DFT results

monoclinic Ga<sub>3</sub>In<sub>2</sub>N<sub>4</sub>Sb (space group Cm)
functional: r²SCAN
atomic volume: 16 Å^3/atom

TaPt4S6Se4 (space group P3m1)
functional: rev-vdW-DF2
atomic volume: 20 Å^3/atom